Simulation summary

When ordered InSe$_{1.25}$S$_{0.75}$ [Cm] is calculated with LDA (remark: doubtful: it includes the strain energy of another functional's geometry), the alloy formation enthalpy from the C2/m parent compounds InSe$_{2}$ and InS$_{2}$ is 13.02 meV per atom.